compound & space group & theory & result \\
\hline
GeSe & P213 & r2SCAN+rVV10 & net magnetization 0.00 μ_B/atom \\
Cu3PtN (1 0 0) & Pm-3m & r2SCAN & surface energy γ 1.41 J m-2 \\
SmCo2RuB2 & Cmmm & r2SCAN & elastic shear modulus 119 GPa; modulus of elasticity 299 GPa \\
Zn2Hg & P-3m1 & r2SCAN & D_calc 10.22 g/cc; decomposition energy (negative if stable) 141 meV atom⁻¹; cohesive energy per atom 0.99 eV/atom; DOS at the Fermi level 0.30 per eV per atom \\